DFT results

DFT-HSE06 gives Mg3Pb5S8 in Amm2 a theoretical width of the largest electronic gap close to EF of 1.521 eV and a theoretical HOMO-LUMO energy gap ΔEHL of 1.521 eV.
TM predicts that Cd_Ca (3-fold site) in Ca8Pt5Au in I-4 (1 in 16) has a density of states within about 0.4 eV of the Fermi energy of 0.397 states/eV per atom.